Calculated properties

We ran DD-PBE0 on HSE06 geometries on a Li_Zn center in IGZO [No. 10] (Ga and Zn ordered in rows, charge 0, spin 1/2, about C1 symmetry, nucleus: Ga with 5 O at 1.87 to 2.12 Å, 1.91 Å from the atom with the most spin) (remark: the isotropic part lacks core polarization) and found that its isotropic ⁶⁹Ga hyperfine coupling a is -81.9 MHz and its axial ⁶⁹Ga hyperfine coupling b (A∥ = a + 2b) is -1.10 MHz.
When a nearest-neighbor O_As–V_Ga pair in zinc-blende gallium arsenide [No. 216] (charge -1, spin 1/2, about Cs symmetry, nucleus: Ga with 4 As at 2.44 to 2.47 Å, 2.44 Å from the atom with the most spin, mean of 2 alike) is calculated with DD-PBE0 on HSE06 geometries (remark: the isotropic part lacks core polarization), the isotropic ⁶⁹Ga hyperfine coupling a is -22.9 MHz and the axial ⁶⁹Ga hyperfine coupling b (A∥ = a + 2b) is 1.76 MHz.